* BiSbSeTe2 [R3m]: PBE+D3(BJ) length of lattice vector a 4.244 Å, cell parameter along the c axis 29.51 Å, volumetric mass density 7.196 g/cm3, mean nearest-neighbor separation 3.018 Å, average layer-to-layer distance 9.837 Å
* chalcopyrite cadmium germanium diarsenide [I-42d], B_Ge defect, 1 of 8 replaced: PET-OMAD-S (machine-learned potential) substitution energy 0.87 eV
* SnGeSi14 [Cm]: PBEsol atomic volume 20.9 Å3/atom
* ilmenite-type zinc metagermanate [R-3], Cr_Ge defect, with 12.5% chromium: PBE length of lattice vector a 5.045 Å, cell parameter along the c axis 14.06 Å, doped-site bond distance d_avg, averaged over the 6 nearest neighbours 1.938 Å, relative variation of the volume per atom -0.171 %
* (10-10)-oriented cinnabar cadmium(II) telluride surface, slab thickness = 17.0 Å: PBE (remark: doubtful: it includes the strain energy of another functional's geometry) surface formation energy 0.33 J/m²
* Ba3ZrTi2O9 [Cmm2], N substituting for O (next to 2 Ti), 1 in 18: PBEsol computed largest energy gap near the Fermi level 1.160 eV, computed gap between the highest occupied and lowest unoccupied levels 0.497 eV
* (010)-oriented Hf3ZrN4 surface [C2/m], slab thickness = 6.4 Å: r2SCAN density of states within about 0.2 eV of the Fermi energy 0.455 states/eV per atom
* In4N2PSb [P1], neutral N vacancy (site 1 of 2), 32-atom cell, from the pure elements: r2SCAN E_form -1.15 eV
* Na4MgAu [I422], Au_Na⁰ defect, 24-atom host supercell, chemical potentials taken from the elemental phases: PET-OMAD-S (machine-learned potential) E_form -0.44 eV
* eta2-AlCu: PBE+D3(BJ) density of states within about 0.4 eV of the Fermi energy 0.214 states/eV per atom
* half-Heusler ScPtSb [F-43m], neutral Pt-on-Sc antisite, 24-atom cell: PBE mean radial displacement of the defect's first coordination shell (positive outward) 0.048 Å, maximum host-atom displacement 0.048 Å
* (100)-oriented Pt2GeSi surface [Pmma], slab thickness = 9.9 Å: RPBE density of states within about 0.2 eV of the Fermi energy 0.182 states/eV per atom